Computed values

Compound; Symmetry; System; Method; Remark; Result
WTiSi2C4; P3m1; ordering with P3m1 symmetry, 40% of pairs unlike; DFT (LDA); -; calculated band gap 0.00 eV
In2Ga5P6Sb; R3m; +2.25% biaxial strain in the (0001) plane, other dimensions held; GW (G0W0 from r2SCAN); -; calculated band gap 0.73 eV
ordered Sc0.75In0.25N; Pm-3m; -; DFT-PBEsol; without LO-TO splitting; top optical phonon 532 cm-1
Ca3CuN2O; P4/mmm; uniaxial [001] strain of +3%; SevenNet-l3i5 (machine-learned potential); -; "energy relative to the unstrained cell 5.369 meV/atom; uniaxial stress, positive in tension 3.547 GPa"